Simulation summary

ordered Ga0.5Al0.5ScO3 (R3, #146) by RPBE (remark: doubtful: it includes the strain energy of another functional's geometry) → alloy formation enthalpy from the R3 parent compounds GaAl3O6 and GaSc3O6 20.86 meV per atom